At the r²SCAN on HSE06 geometries level, a Si interstitial in zincblende Si0.5Ge0.5 (chemically ordered alloy, defect charge +1, total spin 1/2, approximate point group C1) (remark: this charge is never the stable one; sensitive to the k-mesh) shows a net spin magnetization summed over all Ge sites of 0.35 electrons and a net spin magnetization summed over all Si sites of 0.65 electrons.
At the DD-PBE0 on HSE06 geometries level, a vacancy of Ge next to a vacancy of O in rutile GeO2 (P42/mnm) (charge -1, spin 1/2, about Cs symmetry) shows a net spin magnetization summed over all Ge sites of -0.02 electrons and a net spin magnetization summed over all O sites of 1.02 electrons.
At the r²SCAN on HSE06 geometries level, an O interstitial neighboring a Ge-on-Si substitution in alpha-quartz SiO2 (P3_221) (defect charge +1, electron spin 1/2, point symmetry ~C1) shows a net spin magnetization summed over all Ge sites of 0.00 electrons, a net spin magnetization summed over all O sites of 1.01 electrons and a net spin magnetization summed over all Si sites of 0.00 electrons.